Calculated properties

Q: What does r2SCAN with a full core hole give for an O atom (neighbours Zn at 2.04 Å (which has 4 O), Ga at 2.06 Å (5 O), In at 2.08 Å (6 O), Zn at 2.13 Å (5 O)) in amorphous In-Ga-Zn oxide (In:Ga:Zn = 2:1:3) (defect-free, quenched sample 6, 1 eV broadening, energy scale calibrated to ZnO's measured peak) (remark: not checked against measurements; a learned potential made the glass)?
A: The O K-edge σ_abs at peak 1 of 2 is 0.98 Mb and the σ_peak (O K-edge, 2nd of 2 peaks) is 0.96 Mb.

Task: estimate the DFT-HSE06 result for a defect pair of a Ge-on-Al substitution and an Al vacancy in 2H-AlN (charge +1, spin 3/2, about Cs symmetry, nucleus: Al with 4 N at 1.87 to 1.90 Å, 3.18 Å from the atom with the most spin, mean of 2 alike).
Answer: ²⁷Al nuclear quadrupole coupling constant (NQCC) 3.93 MHz, η_EFG 0.12, Voronoi spin population of the atom 0.000 electrons, spin-up minus spin-down s occupation in the atom's PAW sphere -0.003 electrons, PAW-sphere p spin population of the atom -0.005 electrons and d-projected spin magnetization within the atom's PAW sphere 0.004 electrons